At the DFT (r2SCAN) level, a sheet of CoCl₂ shows a VBM depth below vacuum of 6.7 eV.
At the DFT (PBEsol) level, TeMoO₆ in P4cc, no. 103 shows a ΔE_f of -1.4 eV per atom.